formula	space group	case	functional	remark	result	experiment
ferroelectric orthorhombic ZrO2	-	point defect Ru_i, in the growth that favours it most	r2SCAN with HSE06 band edges	further charges may be stable	formation energy with the Fermi level at midgap 4.25 eV	-
trigonal VI2	P-3m1	-	r2SCAN+U+rVV10	-	monolayer electron affinity χ 2.93 eV; layer height h from lowest to highest nucleus 3.29 Å; strain ε of the layer when freed from the bulk 0.0 %; basal spacing of the crystal 6.76 Å; shortest interlayer contact 4.21 Å	-
trigonal VTa2Ba3O9	P-3m1	(01-12) surface, terminated by a half layer of O, with BaTaO beneath	r2SCAN+U	-	magnetic moment within the atomic spheres of the uppermost V atoms 2.09 Bohr magnetons	-
monoclinic Hg2Ge2AsP3	C2	point defect Al_Ge	hybrid DFT (HSE06)	-	(-/0) CTL above the VBM 0.00 eV; (-/0) CTL below the CBM 0.49 eV	-
In3AlSb4	I-42m	(110) surface, ending in Sb over 2 In and, on the other side, ending in InAlSb2 over Sb	r2SCAN+rVV10	-	averaged surface energy E_surf 0.60 J/m^2; mean surface stress (f_xx + f_yy)/2 (tension positive) 0.5 N/m	-
Ni3Pb2S2	R-3m	(01-12) surface, ending in NiPb2 over S	DFT (r2SCAN)	-	work function 3.72 eV	-
orthorhombic Cd2MgS3	Imm2	point defect V_Mg	hybrid DFT (HSE06)	further charges may be stable	(2+/4+) CTL above the VBM 0.23 eV; (2+/4+) CTL below the CBM 2.55 eV; (0/2+) CTL above the VBM 1.09 eV; (0/2+) CTL below the CBM 1.69 eV; (2-/0) CTL above the VBM 1.34 eV; (2-/0) CTL below the CBM 1.43 eV	-
Ti0.75V0.25O2	Pmma	random mixed crystal	r2SCAN+U	-	average first-neighbour V–O interatomic distance 1.94 Å; average first-neighbour Ti–O interatomic distance 1.96 Å	-
monoclinic CuSi2P3	Cc	substitutional vanadium on the Cu site	r2SCAN with HSE06 band edges	-	ZPL for capture of a valence-band hole (initial charge state 0) 0.77 eV; reorganisation energy λ for hole capture by a centre of charge 0 0.08 eV; emission maximum assuming radiative hole capture by a center of charge 0 0.69 eV; luminescence band width at 300 K for capture of a hole by the defect with charge 0 0.15 eV	-
trigonal HoLi3Sb2	P-3m1	point defect Ho_i, in the growth that favours it most	r2SCAN with HSE06 band edges	-	formation energy with the Fermi level at midgap 1.73 eV	-
tetragonal Zn2TeSe	P-4m2	point defect Tb_Zn	r2SCAN+rVV10 with HSE06 band edges	further charges may be stable; 4f levels left out	(-/+) CTL above the VBM 1.94 eV; (-/+) CTL below the CBM 0.04 eV	-
27R-SiC	R3m	As on Si's site, site 3a at 0 0 0.3	r2SCAN with HSE06 band edges	-	(0/+) CTL above the VBM 2.86 eV; (0/+) CTL below the CBM 0.06 eV	SiC (4H, P63mc): defect level below the conduction band = 67 meV (for As, donor, hexagonal site, Hall effect), defect level below the conduction band = 127 meV, or 0.127 eV (for As, donor, cubic site)
CsTl	Fddd	(010) surface, ending in CsTl over Cs4Tl4	DFT (r2SCAN)	-	outward relaxation of surface Cs atoms relative to the slab center 0.12 Å; outward relaxation of surface Tl atoms relative to the slab center 0.10 Å	-
orthorhombic Zn3CdSe4	Amm2	point defect Cr_Zn, site 4e at 0.5 0.25 0.25, in the growth that favours it most	r2SCAN+rVV10 with HSE06 band edges	-	energy of formation for net charge +2 with the electron chemical potential at the VBM 0.31 eV; energy of formation for net charge +1 with the electron chemical potential at the VBM 0.15 eV; energy of formation for net charge 0 with the electron chemical potential at the VBM 0.80 eV; energy of formation for net charge -1 with the electron chemical potential at the VBM 2.72 eV	-
Bi2OS2	P4/nmm	O vacancy, in the growth that favours it most	r2SCAN+rVV10 with HSE06 band edges	further charges may be stable	formation energy with the Fermi level at midgap -0.01 eV	-
trigonal Ir2CaO6	P-31m	(0001) surface, terminated by a half layer of Ca, with 3 O beneath	DFT (r2SCAN)	-	outward relaxation of surface Ca atoms relative to the slab center -1.36 Å	-
hafnon (HfSiO4)	-	(Ti_Hf + Al_Si) complex	hybrid DFT (HSE06)	-	total magnetic moment in charge state +2 3 Bohr magnetons; total magnetic moment in charge state +1 2 Bohr magnetons; total magnetic moment in charge state 0 1 Bohr magnetons; total magnetic moment in charge state -1 0 Bohr magnetons; total magnetic moment in charge state -2 1 Bohr magnetons; total magnetic moment in charge state -3 2 Bohr magnetons	-
rhombohedral TiZrPb2O6	R3m	point defect Cr_i	r2SCAN with HSE06 band edges	further charges may be stable	number of unpaired electrons in the +6 charge state 0.00; number of unpaired electrons in the +5 charge state 1; number of unpaired electrons in the +4 charge state 2; number of unpaired electrons in the +3 charge state 3; number of unpaired electrons in the +2 charge state 4	-
monoclinic Ba3Si2As4	C2/c	(001) surface, Si-terminated, with As beneath, from the bulk band edges	hybrid DFT (HSE06)	-	electron affinity χ 2.74 eV	-
monoclinic Sn2Zn2AsP3	C2	point defect Al_Zn, in the growth that favours it most	r2SCAN with HSE06 band edges	-	formation energy with the Fermi level at midgap 0.26 eV	-
Cu2CdSnS4	Pmn21	Al on Sn's site	hybrid DFT (HSE06)	-	(-/0) CTL above the VBM 0.07 eV; (-/0) CTL below the CBM 1.06 eV	-
NiTi2O5	Cmcm	(001) surface, ending in O over TiO, from the bulk band edges	hybrid DFT (HSE06)	-	IP 6.90 eV	-
orthorhombic HfO2	Pca21	(Mg_Hf + F_O) complex	hybrid DFT (HSE06)	the host may rearrange around F_O–Mg_Hf(+1)	total magnetic moment in charge state +1 0 Bohr magnetons	-
rhombohedral InBiSe3	R3m	point defect N_Se, site 3a at 0 0 0.39, in the growth that favours it most	r2SCAN+rVV10 with HSE06 band edges	-	formation energy with the Fermi level at midgap 2.72 eV	-